rutile TiO2 with 1 V for Ti and 1 N for O in 16 formula units, lowest arrangement found, stress-free, space group Cm / r2SCAN+rVV10 (remark: not checked against measurements) / normalised weight w_O at the valence band edge 0.86 / normalised weight w_N at the valence band edge 0.06 / V character of the CBM 0.48 / Ti character of the CBM 0.44 / O character of the CBM 0.07
perovskite BaZrO3 supercell of 8 formula units with 2 Zr replaced by Y and 1 O removed, most stable configuration found, fully relaxed cell, orthorhombic Pmm2 / r2SCAN+rVV10 (remark: not checked against measurements) / normalised weight w_O at the valence band edge 0.91 / normalised weight w_Y at the valence band edge 0.07 / Y character of the CBM 0.59 / O character of the CBM 0.22 / Ba character of the CBM 0.17
SrTiO3–CaTiO3 perovskite superlattice with (110) orientation, 3 and 1 cation planes in turn, stress-free, space group Pnc2 / r2SCAN+rVV10 (remark: not checked against measurements) / normalised weight w_O at the valence band edge 0.97 / Ti character of the CBM 0.94
perovskite BaZrO3 supercell of 8 formula units with 2 Zr replaced by Al and 1 O removed, most stable configuration found, relaxed to zero stress, Amm2 symmetry / r2SCAN+rVV10 (remark: not checked against measurements; its symmetry isn't settled) / normalised weight w_O at the valence band edge 0.99 / Zr character of the CBM 0.90 / Ba character of the CBM 0.06 / O character of the CBM 0.05
perovskite-phase SrZrO3 with 1 bismuth and 1 lithium co-substituted for strontium in every 8 formula units, Pm-symmetry configuration, lowest in energy of those found, stress σ = 0 / r2SCAN+rVV10 (remark: not checked against measurements; another form of the cell is lower in this method) / normalised weight w_O at the valence band edge 0.83 / normalised weight w_Bi at the valence band edge 0.14 / Zr character of the CBM 0.87 / O character of the CBM 0.07 / Sr character of the CBM 0.06
perovskite SrZrO3 with 1 Y for Zr and 1 F for O in 8 formula units, lowest arrangement found, stress-free, space group P1 / r2SCAN+rVV10 (remark: not checked against measurements) / normalised weight w_O at the valence band edge 0.86 / normalised weight w_Y at the valence band edge 0.10 / Zr character of the CBM 0.87 / Sr character of the CBM 0.07 / O character of the CBM 0.06
rutile-type TiO2 with 2 substitutional W and 1 vacancy, both on the Ti sublattice, per 16 formula units, lowest arrangement found, stress-free, space group Fmmm / r2SCAN+rVV10 (remark: not checked against measurements) / normalised weight w_O at the valence band edge 0.96 / Ti character of the CBM 0.75 / W character of the CBM 0.19 / O character of the CBM 0.06
perovskite CaTiO3 with 1 In for Ti and 1 interstitial H in 8 formula units, lowest arrangement found, stress-free, space group P1 / r2SCAN+rVV10 (remark: not checked against measurements) / normalised weight w_O at the valence band edge 0.88 / normalised weight w_In at the valence band edge 0.07 / Ti character of the CBM 0.94